C solute atom at the [001] symmetric tilt Σ5 (210) grain boundary in face-centred cubic Ir, one solute atom per 0.83 nm²
functional: r2SCAN
remark: this method missed its lab check
segregation energy at the most stable site, relative to an interstitial site in bulk Ir (negative = favorable segregation): -1.70 eV

boron at the coincidence-lattice interface of iridium (111) with the (0001) face of β-phase Si3N4, one solute atom per 1.60 nm², matched at 25:3 surface cells, rotated by 30°, Si3N4 strained by 3.2% and 3.2%
functional: PBEsol
remark: not checked against measurements; an idealized interface, with no sites tried inside the Si3N4
segregation energy at the most stable site, relative to an interstitial site in bulk Ir (negative = favorable segregation): -2.57 eV

carbon at the coincidence-lattice interface between the (111) face of Ir and the (0001) face of Ti, one solute atom per 1.02 nm², matched at 16:13 surface cells, rotated by 13.9°, Ti strained by 2.7% and 2.7%
functional: r2SCAN
remark: not checked against measurements; an idealized interface, with no sites tried inside the Ti; the interface's composition is only metastable; a lower structure may exist
segregation energy at the most stable site, relative to an interstitial site in bulk Ir (negative = favorable segregation): -2.42 eV

C at the Ir(111)/TaN(0001) coincidence interface with Ta-terminated WC-type TaN, most stable interstitial site, one solute atom per 1.02 nm², matched at 16:13 surface cells, rotated by 13.9°, TaN strained by 2.7% and 2.7%
functional: r2SCAN
remark: not checked against measurements; an idealized interface, with no sites tried inside the TaN
E_seg vs. interstitial solute in bulk Ir (E_seg < 0: segregation favored): -2.22 eV

H segregated to the coincidence interface between Ir(111) and TiN(001), one solute atom per 1.02 nm², matched at 16:11 surface cells, rotated by 4.3°, TiN strained by 3.6% and 0.3%
functional: r2SCAN
remark: not checked against measurements; an idealized interface, with no sites tried inside the TiN
segregation energy at the most stable site, relative to an interstitial site in bulk Ir (negative = favorable segregation): -0.80 eV